Calculated properties

Crystal; Symmetry; Method; Remark; Result
Hg₃Ga₃Te₂SeI₃; P31m; rVV10; -; "hole mass (harmonic mean over directions) 0.297 m_e; shear modulus (Hill average) 12.26 GPa; Young's modulus (Hill average) 31.53 GPa; highest zone-centre vibration of the computed cell 234.7 cm⁻¹; energy of mixing from HgGaTeI and HgGaSeI in the P3m1 structure -0.450 meV/atom; Poisson's ratio (Hill average) 0.285"
Pb₄HgSTe₄; R3m; PBEsol; -; hole mass (harmonic mean over directions) 0.228 m_e
Cs₂InBiIBr₅; P1; PBEsol; -; hole mass (harmonic mean over directions) 0.111 m_e
MgTiAuLi; F4̄3m; TM; -; hole mass (harmonic mean over directions) 1.437 m_e
LiYPtSn; F4̄3m; AM05; -; hole mass (harmonic mean over directions) 0.266 m_e
Cu2Al2Se3S; Pm; PBEsol; -; "hole mass (harmonic mean over directions) 0.817 m_e; shear modulus (Hill average) 6.64 GPa; Young's modulus (Hill average) 17.17 GPa; highest zone-centre vibration of the computed cell 457.9 cm⁻¹; energy of mixing from CuAlSe2 and CuAlS2 in the P42/m structure 0.352 meV/atom; Poisson's ratio (Hill average) 0.292"
InBAl₃N₅; R3m; optB88-vdW; -; hole mass (harmonic mean over directions) 0.716 m_e
LiAg₃HfSe₄; P4̄3m; LDA+U; -; "hole mass (harmonic mean over directions) 0.536 m_e; shear modulus (Hill average) 15.68 GPa; Young's modulus (Hill average) 41.59 GPa; elastic constant C11 69.52 GPa; elastic constant C12 25.14 GPa"
Cs4Sr4P2BiAs; I4mm; r²SCAN; -; "hole mass (harmonic mean over directions) 1.030 m_e; highest zone-centre vibration of the computed cell 195.8 cm⁻¹; energy of mixing from Cs2Sr2PAs and Cs2Sr2PBi in the P4mm structure 2.245 meV/atom"
CsHSe; P21/m; SG4; -; hole mass (harmonic mean over directions) 0.965 m_e
CsK2AsO4; I-42m; PBEsol; doubtful; hole mass (harmonic mean over directions) 3.326 m_e
Na₂AgAsO₄; I4̄; PBEsol; -; hole mass (harmonic mean over directions) 2.372 m_e
BaMgC₂O₆; R3̄; LDA; doubtful; hole mass (harmonic mean over directions) 2.684 m_e
K₂LiP; R3m; PBEsol; doubtful; hole mass (harmonic mean over directions) 0.340 m_e
Sr₃VPO₈; R3m; TM; -; hole mass (harmonic mean over directions) 2.429 m_e
MgHg₃S₄; I4̄2m; PBEsol; -; "hole mass (harmonic mean over directions) 0.156 m_e; shear modulus (Hill average) 16.08 GPa; Young's modulus (Hill average) 44.23 GPa; elastic constant C11 70.85 GPa; elastic constant C12 53.70 GPa"
CsRbTeF6; P3; vdW-DF3-opt1; doubtful: it relaxed to a cell whose proportions differ from the given one's by over 8%; hole mass (harmonic mean over directions) 3.300 m_e
CsSiH3; P21/m; PBEsol; -; "hole mass (harmonic mean over directions) 1.354 m_e; shear modulus (Hill average) 5.54 GPa; Young's modulus (Hill average) 14.27 GPa; Poisson's ratio (Hill average) 0.288; longitudinal speed of sound in a polycrystal 2.592 km/s"
NaAgTe; Cmme; TASK; -; hole mass (harmonic mean over directions) 0.883 m_e
SnSi2Ge3; Cm; TASK; -; hole mass (harmonic mean over directions) 0.130 m_e
HgTl2PbBr4; C2/m; PBEsol+D3(BJ); -; hole mass (harmonic mean over directions) 0.507 m_e
Na₄AlInI₆; C2/m; r²SCAN+SOC; -; "hole mass (harmonic mean over directions) 0.509 m_e; energy of mixing from Na2AlI3 and Na2InI3 in the Immm structure 0.596 meV/atom"
CdIn₂SiN₄; I4̄2m; TASK; -; hole mass (harmonic mean over directions) 0.978 m_e
BTeF; R3m; rev-vdW-DF2; doubtful; hole mass (harmonic mean over directions) 0.262 m_e